Simulation summary

compound; space group; system; method; remark; result; experiment
Li4OI2; -; two-dimensional crystal; HSE; -; "computed largest spacing between adjacent energy levels near the Fermi level 5.392 eV; computed HOMO-LUMO gap 5.392 eV"; -
AgCd; Pm-3m; -; GGA-PBEsol; -; "DOS within ~0.2 eV of EF 0.246 states/eV per atom; mean magnitude of the group velocity on the Fermi surface 15.60 10⁵ m/s"; -
Li5SbO5; C2/m; neutral vacancy on the Li sublattice (site 1 of 3), supercell size: 44 atoms; r²SCAN; -; max. atomic spin moment ms 0.104 μ_B; -
NbTa3O8; P4/mmm; Nb-site Sc, site fraction 1/4; GGA-PBE; -; ΔE_sub -4.3 eV; -
rutile MgF2; P42/mnm; (001) surface, 4.6 Å film; WC; -; ionisation energy 7.6 eV; -
Fe2SbAsS2; P-1; -; GGA-PBEsol; -; "lattice constant a 5.733 Å; lattice parameter b 5.834 Å; unit-cell parameter c 5.838 Å; mass density 6.859 g/cm3; avg. NN distance rNN 2.263 Å; min. internuclear distance 2.170 Å"; -
SnPt3S8; P-3m1; two-dimensional crystal, 1-layer-thick film; PBE+D3(BJ); -; cleavage energy Ecl 0.5 J/m²; -
CuPt-ordered InGaP2; -; (11-20) surface, film 6.1 angstroms in thickness; HSE06@PBE; -; computed energy gap 1.2 eV; bulk InGaP2 (CuPt-ordered, R3m): band gap = 1.8 eV (298 K, spontaneously ordered sample, approximate value)
ZnZrO3; C2/m; -; GGA-PBEsol; -; atomic volume 13 A^3/atom; -
SnSi2Ge3; Imm2; -; PET-OMat-S+D3(BJ) (machine-learned potential); -; "G_VRH 42.02 GPa; Young's modulus (Voigt–Reuss–Hill average) 103.8 GPa"; -
MgHgSe2; R3m; -; GGA-PBEsol; -; formation energy -0.7 eV per atom; -
GaAl3PSbAs2; Pm; -; PBEsol+D3; -; hole effective mass (harmonic mean over directions) 0.248 m₀; -
Cu2SO4; Fddd; sheet, 2 layers; rVV10; -; cleavage energy Ecl 0.5 J/m²; -
LaNi2Ge2; I4/mmm; (100) surface, film 6.2 angstroms in thickness; GGA-PBEsol; -; surface energy 1.5 J/m²; -
PtPdZn2; Pmmm; -; PET-MAD-S 1.6 (machine-learned potential); -; atomic volume 14 A^3/atom; -
Cu6AlSn; Pmm2; neutral vacancy on the Cu sublattice (site 2 of 4), 32-atom supercell, referenced to the pure elements; r²SCAN; -; defect formation enthalpy ΔHf 0.7 eV; -
TiTa; Cmmm; (010) surface, film 9.2 angstroms in thickness; EAM (force field); -; surface energy 1.7 J/m²; -
Au2CuSn3; P63/mmc; Au-site Ga, 25% Ga substitution; r2SCAN+D3(BJ); doubtful; DOS within ~0.4 eV of EF 0.379 states/eV per atom; -
B20 RhGe; -; (001) surface, film 7.3 angstroms in thickness; GGA-PBEsol; -; surface energy 1.3 J/m²; -
trigonal Se; P3121; -; r2SCAN+D3(BJ); -; "lattice constant a 4.328 Å; unit-cell parameter c 5.019 Å"; a = 4.366, c = 4.959 Å (grey hexagonal)
K3PtO2; P42/mnm; (100) surface, 6.3 Å film; GGA-PBE; -; work function φ 2.4 eV; -
Ni2AgSn; Fm-3m; (110) surface, 4.3 Å film; GGA-PBEsol; -; DOS within ~0.2 eV of EF 0.548 states/eV per atom; -
BaSrRu2O6; Imm2; neutral vacancy on the O sublattice (site 1 of 3), supercell size: 30 atoms; GGA-PBE; -; "DOS within ~0.4 eV of EF 0.551 states/eV per atom; spin polarisation in the vicinity of the Fermi level -14.58 %; total spin moment per cell 11 μ_B; max. atomic spin moment ms 1.214 μ_B"; -
dhcp Co; -; (0001) surface, film 4.0 angstroms in thickness; GGA-PBEsol; -; "avg. NN distance rNN 2.362 Å; geometric slab thickness excluding atomic radii 1.889 Å; min. internuclear distance 2.362 Å"; -
HfCoNiSi2; I-4m2; -; RPBE; doubtful: it includes the strain energy of another functional's geometry; formation energy -0.7 eV per atom; -
Hg2Mg3S4Se; R3m; (11-20) surface, 4.1 Å film; GGA-PBEsol; -; electron affinity χ 3.8 eV; -
LiLu2Pt; Fm-3m; -; PET-OMAD-S (machine-learned potential); -; formation energy -0.8 eV per atom; -
Na2TaNbO6; R3; -; GGA-PBE; doubtful; hole effective mass (harmonic mean over directions) 4.243 m₀; -
SrCaFe4As4; Cmmm; -; MACE-MPA-0 (machine-learned potential); -; "polycrystalline shear wave velocity 2.474 km s⁻¹; Debye temperature from elastic constants 317.3 K"; -
zincblende ZnSe; F-43m; neutral Li interstitial, Zn-rich case, periodic cell with 32 atoms; GGA-PBEsol; -; defect formation enthalpy ΔHf 0.6 eV; -
In3Ga3As4Sb2; P3m1; Te substituting for Sb (next to 4 Ga), 1 in 6; GGA-PBEsol; doubtful; ΔE_sub 0.1 eV; -
HfZrGe2O8; I-4m2; -; GGA-PBE; -; atomic volume 12 A^3/atom; -